Computed values

1. W3Ni2 (C2/m): PBEsol (remark: without LO-TO splitting) highest Γ-point phonon frequency 272 cm-1
2. K2AuCuSe2 (C2/m): r2SCAN+D3(BJ)-ATM static dielectric constant ε_0 7.8